DFT results

Calculations on an ordered monolayer of the phosphonic acid C18H39O3P (R-PO(OH)2 → RPO3* + H2, R = octadecyl) on clean Cu(111) single-crystal surface (3.64 molecules/nm², 1 per cell) with optB88-vdW on rev-vdW-DF2 geometries (remark: not checked against measurements; noisy by about 0.05 eV) yield a bare-substrate work function of 5.10 eV.